* CdHgOSe (Pca21), (100) surface, 13.4 Å film: HSE12s+SOC (remark: doubtful: this k-mesh is coarse for a metal) VBM depth below vacuum 5.83 eV
* Sc2Pt2Se7 (Fd-3m, #227): PET-OMat-S (machine-learned potential) formation energy from the elements -0.85 eV per atom
* cooperite (platinum(II) sulfide), silicon at the sulfur position (Si_S), 1 of 16 replaced: SCAN+rVV10 (remark: doubtful: it includes the strain energy of another functional's geometry) ΔE_sub 2.13 eV
* AgSbH5F (I4mm, #107): SevenNet-0 (machine-learned potential) maximum zone-centre phonon frequency ω_max of the modelled cell 1897 1/cm
* BaAg3Te3 (R-3, #148): hybrid DFT (HSE06) DOS near E_F (about ±0.4 eV) 0.516 states/eV per atom
* LaAuSi (P-6m2, #187): DFT (PBEsol) formation energy from the elements -0.87 eV per atom
* LaFeCN (P4/nmm, #129), (100) facet, slab thickness = 3.6 Å: r²SCAN+rVV10 electron work function 2.86 eV
* BaLaNO (Pca21), (100) surface, 7.4 Å film: DFT (PBEsol) electron affinity 1.28 eV
* 12H-cadmium iodide (P-3m1, #164), ultrathin sheet, 1L: HSE06+D3 cleavage energy 0.13 J/m²
* Sn2AsSe2 (C2/m, #12): DFT (LDA) DOS near E_F (about ±0.4 eV) 0.316 states/eV per atom
* HfTaNbC3 (P4mm, #99), tungsten at the tantalum position (W_Ta) (site 2 of 2), 1 of 8 replaced: r²SCAN+D3(BJ)+SOC (remark: doubtful: it includes the strain energy of another functional's geometry) ΔE_sub 1.96 eV
* Ag2SiAs2 (I-42d, #122), (110) facet, slab thickness = 14.4 Å: hybrid DFT (HSE06) calculated bandgap 1.38 eV
* YHf2Rh3 (P4/mmm): DFT (r2SCAN) cell parameter a 3.243 Å, c 10.44 Å, calculated density 11.41 g/cc, mean distance to the closest neighbouring atom 2.802 Å, shortest interatomic distance 2.718 Å
* PtCu4 (I4/m, #87): optB88-vdW (remark: doubtful: it includes the strain energy of another functional's geometry) formation energy from the elements -0.08 eV per atom
* V6IrGa (Pm-3, #200), neutral missing gallium atom (Va_Ga), supercell of 32 atoms: DFT (r2SCAN) DOS near E_F (about ±0.4 eV) 0.934 states/eV per atom
* Ti6Ga2N (P4/mmm, #123), neutral missing gallium atom (v_Ga), supercell of 36 atoms: DFT (r2SCAN) average outward displacement of the defect's nearest neighbors 0.059 Å, largest host-atom relaxation distance 0.081 Å
* Ca2Pd2Zn (C2/m): TASK DOS near E_F (about ±0.4 eV) 0.365 states/eV per atom
* ScPtGaAl (Cmc2_1, #36), (110) facet, slab thickness = 11.5 Å: optB88-vdW (remark: doubtful: it includes the strain energy of another functional's geometry) specific surface energy 1.85 J/m²
* HfSSe (Cm, #8): HISS+SOC calculated min. direct gap 1.736 eV
* Fe2CoPt3, (010)-oriented slab, ~11 Å thick ({110} of the parent tetragonal lattice), outermost Fe replaced by Mn: DFT (r2SCAN) DOS near E_F (about ±0.2 eV) 0.560 states/eV per atom, degree of spin polarisation around E_F -47.00 %, largest local magnetic moment (spin contribution) 4.359 Bohr magnetons
* Ti2Au (I4/mmm, #139), (001) facet, slab thickness = 22.3 Å: DFT (r2SCAN) mean distance to the closest neighbouring atom 2.822 Å, vertical distance between the film's topmost and bottommost nuclei 20.48 Å, shortest interatomic distance 2.808 Å
* Cs2HgF6 (Fm-3m, #225), neutral cesium self-interstitial (Cs_i), supercell of 36 atoms: DFT (PBEsol) DOS near E_F (about ±0.4 eV) 0.552 states/eV per atom
* Ba2Mg4InGa3 (P-4m2): r²SCAN+SOC DOS near E_F (about ±0.4 eV) 0.591 states/eV per atom
* SrMoNiP2 (I-4m2, #119), neutral molybdenum on the nickel site (Mo_Ni), supercell of 25 atoms: DFT (PBEsol) DOS near E_F (about ±0.4 eV) 0.568 states/eV per atom